compound	space group	case	functional	remark	result
β-Ga2O3	C2/m	Nb on Ga's site, on the Ga site with 6 O neighbours at a mean 2.00 Å, net spin 0 μB at charge +2 and 1 μB at charge +1	HISS	this method missed its lab check	(+2/+1) double donor level above the valence band 3.48 eV; (+2/+1) double donor level below the conduction band 1.91 eV
In-deficient site (V_In) with 2 H added, close to the a-HfO2/a-In2O3 interface	-	at a depth of 0.8 Å in amorphous In2O3 from interface 1	r2SCAN	one site in one model; the carrier is trapped on other atoms nearby; not checked against measurements	binding energy of 2 H relative to free atoms (positive = bound), in charge state 0 before and after 9.15 eV
HfSi2	Cmcm	suspended (010)-oriented film, 2.43 nm in thickness,, 16-atomic-layer slab, Si-terminated on both sides, unrelaxed spacing of 2.10 Å to the subsurface Hf layer, T = 300 K, transport along [001], projected onto atomic spheres	r2SCAN	-	proportion of the total ballistic conductance G_bal in atomic plane 1 from the top (a plane of silicon) 14.0 %; proportion of the total ballistic conductance G_bal in atomic plane 2 from the top (a plane of hafnium) 13.1 %; proportion of the total ballistic conductance G_bal in atomic plane 3 from the top (a plane of silicon) 2.3 %; proportion of the total ballistic conductance G_bal in atomic plane 4 from the top (a plane of silicon) 1.8 %; proportion of the total ballistic conductance G_bal in atomic plane 5 from the top (a plane of hafnium) 7.4 %; proportion of the total ballistic conductance G_bal in atomic plane 6 from the top (a plane of silicon) 2.8 %
rutile SnO2	P4_2/mnm	scandium substitutional on tin, charge +1, spin 1, about C2v symmetry, nucleus: Sn with 6 O at 2.04 to 2.09 Å, 4.81 Å from the atom with the most spin, mean of 4 alike	HSE06	the isotropic part lacks core polarization	smallest-magnitude ¹¹⁹Sn A-tensor principal component 7.37 MHz; intermediate-magnitude principal value of the ¹¹⁹Sn hyperfine tensor 8.50 MHz; largest-magnitude ¹¹⁹Sn A-tensor principal component 8.61 MHz
c-BN	-	manganese substitutional on boron	DD-RSH-CAM	this method missed its lab check	highest stable charge state 2 e; lowest thermodynamically stable charge state -1 e
fluorinated m-HfO2(-111) slab with 18.3 F atoms per nm² of surface	-	surface Hf atom (bonded to 3 O and 4 F, and to F of the adsorbate; 2.1 Å below the adsorbate-free surface's top heavy atom) beside intact adsorbed XeF2, surface coverage 0.76 nm⁻²	r2SCAN ΔSCF on r2SCAN+rVV10 geometries	its lab check passed, but had no case like this; the surface is metastable, as it has a lower form; a bond of the surface opens; less sure for a transition metal in a compound	Hf 4f7/2 CLS relative to the substrate component 1.05 eV; Hf 4f7/2 CLS in the initial-state approximation, relative to the substrate peak 0.79 eV; Hf 4f7/2 final-state shift vs. the substrate line 0.26 eV
hydroxylated α-cristobalite SiO2(101) (single silanols, 4.9 OH/nm²)	-	band of the antisymmetric Hf-Cl stretch of Cl bonded to Hf (one mode per cell) at the reacting site before the step O-HfCl3* + iPrOH → O-HfCl2(OiPr)* + HCl (earlier: HfCl4 binds at O-H and loses Cl as HCl), cell area 1.6 nm²	PBEsol	not checked against measurements; less sure, as it couples to atoms that were held	out-of-plane IR intensity per cell 4.8 km/mol
gaseous Mo(SiBrCl2)Br3	-	-	PBE0-D3(BJ)//ωB97X-D3(BJ)	the singlet is spin-contaminated, so the true gap may be twice this	singlet energy relative to the triplet 33.9 kJ mol⁻¹
hydroxylated α-Al2O3(0001) with a bridging OH density of 15.3 nm⁻²	-	band of the rock of CH3 bonded to Al (mixed with the bend of OH bonded to two Al; antisymmetric Al-C stretch of CH3 bonded to Al; the 3rd highest in wavenumber of 3 such; 7 modes per cell) at the reacting site after the step O-SiMe3* + Al2Me6 → O-Al2Me5* + SiMe4 (earlier: SiMe3(NMe2) binds at O-H and loses NMe2 as HNMe2), cell area 1.4 nm²	rev-vdW-DF2	such values missed their lab check in r2SCAN+rVV10; the product may have lower forms; less sure, as it couples to atoms that were held	intensity-weighted ⟨ν̃_harm⟩ 622 cm⁻¹
amorphous In-Ga mixed oxide with a molar In-to-Ga ratio of 1:2	-	Ga atom (with a share of the trapped electrons; neighbours O at 1.86, 1.91 and 2.28 Å; H at 1.79 Å; nearest metal Ga at 2.47 Å; 1.38 Å from the defect) at an O vacancy holding one H (charge -1; as H on metal; the missing O was bonded to 2 Ga; nearest metals Ga at 1.4 Å, Ga at 1.7 Å, Ga at 2.6 Å, In at 2.9 Å and In at 3.5 Å)	r2SCAN	a learned potential made the glass; metals trap two of the electrons, and in HSE06 such forms are almost never as stable as charge +1	defect-induced increase in the s-electron population of the atom's sphere 0.06
CH2CH2I on Rh(111) with 1.3 hfac nm⁻² preadsorbed	-	1.57 nm² cell, hfac: hexafluoroacetylacetonate	rev-vdW-DF2	an adsorbed state may be short-lived	net QTAIM charge on the adsorbate 0.25 e; adsorbate-induced work function change -0.50 eV; ω_max of the adsorbate (harmonic) 3038 cm⁻¹
reaction Sc(acac)3(g) + SiH4(g) → ScSi(s) + 9/4 CH3C(O)CHCCH2(g) + 15/4 CO(g) + 23/4 H2(g)	-	acac: acetylacetonate	RPBE//rev-vdW-DF2	this method missed its lab check, putting depositions too far uphill	electronic contribution to the reaction energy 12.99 eV; reaction free energy at 200 °C with each gas at 1 bar 4.78 eV; reaction free energy at 300 °C with each gas at 1 bar 3.34 eV; reaction free energy at 400 °C with each gas at 1 bar 1.90 eV
Cr at the coincidence interface of Cu(111) with Ti-terminated TiN(111)	-	most stable site, one solute atom per 0.66 nm², matched at 4:3 surface cells, rotated by 30°, TiN strained by -2.4% and -2.4%	r2SCAN	an idealized interface, with no sites tried inside the TiN	smallest Cr-Cu spacing around the Cr solute 2.47 Å; smallest Cr-Ti spacing around the Cr solute 2.48 Å; Bader charge of the Cr solute 0.41 e; μ_Hirshfeld(Cr solute) 3.20 μB; V_Voronoi of the Cr solute 12.9 Å³
β-Si3N4(0001) covered with NH2 (6.0 nm⁻²) and NH (6.0 nm⁻²)	-	band of the wag of NH2 bonded to Hf and Si (mixed with the twist of NH2 bonded to Hf and Si; antisymmetric Si-N stretch of N bonded to Hf and two Si; the 2nd highest in wavenumber of 4 such; one mode per cell) at the reacting site after the step N-H* + HfI4 → N-HfI3* + HI, cell area 1.5 nm²	r2SCAN+rVV10	such values missed their lab check in r2SCAN+rVV10; the product may have lower forms	harmonic normal-mode frequency 1041 cm⁻¹
cubic GaAs	-	magnesium substitutional on gallium paired with a vacant arsenic site, charge +1, spin 1/2, about C3v symmetry, nucleus: As with 4 Ga at 2.44 to 2.47 Å, 6.01 Å from the atom with the most spin, mean of 3 alike	HSE06	this charge is never the stable one; not fully relaxed; rough, as it's sensitive to the k-mesh	⁷⁵As nuclear quadrupole coupling constant 14.4 MHz; EFG asymmetry parameter η 0.06
ordered Hf0.5Zr0.5O2	Pc	tantalum substitutional on hafnium paired with hydrogen at an interstitial site, μ_tot(q = -1) = 1 μB, μ_tot(q = -2) = 0 μB, q = -2 in a metastable atomic configuration	HSE06	a lower electronic state was found; such barriers missed their lab check, and real ones can be far lower	height of the crossing point above the initial-state minimum in the configuration coordinate diagram, electron capture at q = -1 0.12 eV; Marcus activation energy for electron capture by the defect in charge state -1 0.11 eV
Cu replacing Sc at the coincidence heterointerface of Al3Sc(111) and the Ta-terminated (0001) face of WC-prototype TaN	-	solute occupying an Sc site 1.4 Å from the interface plane, one per 0.87 nm², surface cells matched 1:4, rotated by 0°, TaN strained -1.6% and -1.6%	r2SCAN	not checked against measurements; an idealized interface, with no sites tried inside the TaN	E_seg relative to a substitutional site in bulk Al3Sc (negative if bound) -0.62 eV
VN	P-6m2	vacancy-assisted nickel migration, occupying the V lattice site, associated with a missing V atom	r2SCAN	-	QB(Ni, TS) from Bader charge analysis 0.59 e; Ni magnetic moment at the saddle point 0.6 μB; transition-state relaxation volume 0.6 Å³; nearest nickel-nitrogen distance at the transition state 1.95 Å; nearest nickel-vanadium distance at the transition state 2.35 Å
Si3N4 on the polar faces of Al0.25Ga0.75N	-	N atom (bonded to 1 H at 1.01 Å, 1 Al at 1.90 Å and 2 Ga at 1.95 Å; bonded to the added H; 1.5 Å into the Al0.25Ga0.75N from the interface at the metal face (0001) of Al0.25Ga0.75N) at interstitial H (charge +1; 1.4 Å into the Al0.25Ga0.75N from the interface at the metal face (0001) of Al0.25Ga0.75N) in a stack	r2SCAN ΔSCF on HSE06 geometries	atoms' shifts narrowly missed their lab check; one small model of the interface	XPS binding-energy shift of N 1s from the same atom's defect-free value 1.38 eV
diamond-cubic Ge	-	substitutional carbon paired with substitutional carbon, spin magnetic moments of 0 and 1 μB in charge states 0 and -1, respectively	HISS	a lower electronic state was found; the pair isn't bound at some charges; from an extrapolated curve; such values missed their lab check	E(q = -1, Req of q = 0) − E(q = -1, Req of q = -1) 1.52 eV
gaseous Hf(NEt2)	-	name: (diethylamido)hafnium	G0W0@ωB97X-D3(BJ)//ωB97X-D3(BJ)	not checked against measurements	binding energy of occupied level 1 counted down from the HOMO, degenerate levels counted once 5.7 eV; binding energy of occupied level 2 counted down from the HOMO, degenerate levels counted once 6.2 eV; binding energy of occupied level 3 counted down from the HOMO, degenerate levels counted once 6.8 eV; binding energy of occupied level 4 counted down from the HOMO, degenerate levels counted once 8.7 eV; binding energy of occupied level 5 counted down from the HOMO, degenerate levels counted once 11.0 eV; binding energy of occupied level 6 counted down from the HOMO, degenerate levels counted once 12.5 eV
uncovered, distorted (100) face of TaN in its cubic phase	-	surface Ta atom (bonded to H and 5 N; 0.6 Å below the adsorbate-free surface's top heavy atom) beside intact adsorbed SiH(NMe2)3, surface coverage 0.65 nm⁻²	RPBE ΔSCF on r2SCAN+rVV10 geometries	its lab check passed, but had no case like this; the thin slab distorts; the surface is metastable, as it has a lower form; the slab is probably too thin, so it may be 0.4 eV off; its calibration, in a metal, may not carry over	Ta 4f7/2 core-level binding energy relative to EF (calibrated against one experimental peak) 23.71 eV
one Cl atom replacing one O atom in amorphous In-Ga-Zn oxide (In:Ga:Zn atomic ratio 3:2:1)	-	on the oxygen site formerly bound to gallium at 1.89 Å, zinc at 1.94 Å and indium at 2.18 and 2.49 Å	HISS	a learned potential made the glass; not checked against measurements; one site in one model; includes a lasting rearrangement of the glass	Fermi level, counted upwards from the conduction band minimum, at which the ion takes two electrons and parts into a neutral O vacancy and a distant ion (charge +1) 0.43 eV
MgZnO2 (Pmc21) with Sn on 3.12% of the Mg sites (6.6×10²⁰ cm⁻³)	-	ordered alloy, periodic array of neutral dopants, at the undoped r2SCAN lattice, no spin-orbit coupling	TASK on r2SCAN geometries	not checked against measurements	theoretical average energy of the Sn s in-gap band measured from the valence-band maximum 1.71 eV; theoretical lower edge of the Sn s gap level relative to the VBM 1.66 eV; theoretical E_top − E_VBM of the Sn s in-gap band 1.72 eV; percentage occupation of the Sn s level in the gap 100 %; Sn character of the Sn s-like in-gap state 29 %
stibnite Sb2S3	Pnma	phosphorus at an interstitial site	r2SCAN+rVV10 with HSE06 band edges	a lower state may be missing	(+3/+1) transition level above the valence band 0.96 eV; (+3/+1) transition level below the conduction band 0.86 eV; (+1/−1) transition level above the valence band 1.05 eV; (+1/−1) transition level below the conduction band 0.78 eV
monoclinic ZrO2	-	carbon substitutional on oxygen paired with a strontium substitutional on zirconium, charge +2, at a 3-fold site of O, C1 symmetry, local vibrational mode: the highest of 3	r2SCAN	the structure may be metastable in r2SCAN	fraction of the mode's kinetic energy localized on the defect's C atom 0.63; fractional contribution to the kinetic energy of the mode from one oxygen atom located 1.30 Å from the defect carbon 0.27; fractional contribution to the kinetic energy of the mode from one oxygen atom located 1.32 Å from the defect carbon 0.10
a Ga vacancy with added 2 H near the interface of Al2SiO5 on GaN(0001)	-	3.5 Å into the GaN from interface 1, the Ga face, (0001), of GaN against Al2SiO5	r2SCAN	one site in one model; shallow levels aren't counted; includes a wider rearrangement of the stack	thermodynamically stable charge state for EF at the GaN valence band maximum 4 e; charge state with the lowest formation energy for EF at the CBM of GaN -1 e
rhombohedral LaAlO3	-	arsenic interstitial migration, path: the lowest for long-range travel, charge +3	r2SCAN	rough, as the host's stress is far from linear; an unconfirmed saddle; a doubtful electronic state; not checked against measurements	migration barrier at a hydrostatic volumetric strain of -1.5% 1.119 eV; migration barrier at a hydrostatic volumetric strain of +1.5% 1.130 eV; migration barrier Em (ε_biaxial = +2%, (001) plane) 1.161 eV
gaseous Nb(tBu)Cl4	-	name: (tert-butyl)tetrachloroniobium	G0W0@ωB97X-D3(BJ)//ωB97X-D3(BJ)	not checked against measurements	binding energy of occupied level 19 counted down from the HOMO, degenerate levels counted once 25.7 eV
HfO2 (polar orthorhombic Pca2₁) doped with Gd on 12.5% of the cation sublattice and charge-balanced by vacancies on 3.12% of O sites	-	film constrained in plane to the (001) net of the polar phase, biaxially strained by 0%, own lowest-energy orientation, alloy modeled by one Hf28Gd4O62 SQS	LDA	not checked against measurements; 4f levels left out	theoretical bandgap (counting any defect levels) 3.81 eV
CsCl-type RuAl Σ3 (111)[1-10] symmetric tilt boundary with Ti replacing Al	-	GB solute coverage = 6.49 atoms nm⁻²	LAK + Landauer transport	the same calculation in r2SCAN missed its lab check on pure metals' clean boundaries; the solute hardly binds there; the solute's site lies off the boundary plane; may not be converged	RA_doped − RA_clean -0.1 fΩ m²; Sharvin-corrected specific resistance 1.43 fΩ m²; mean electron reflectance 66.5 %; G/A (Landauer) 0.4655 ×10¹⁵ S/m²
amorphous In-Ga mixed oxide with a molar In-to-Ga ratio of 1:5	-	O atom (bonded to 1 In and 2 Ga; 3.85 Å from the defect) at an O vacancy (charge +2; the missing O was bonded to 1 In and 2 Ga; nearest metals Ga at 2.1 Å, Ga at 2.4 Å, In at 2.5 Å, Ga at 3.6 Å and Ga at 3.6 Å)	LAK on r2SCAN geometries	such values missed their lab check; a learned potential made the glass; includes a lasting rearrangement of the glass	oxygen-17 quadrupolar coupling C_Q 4.36 MHz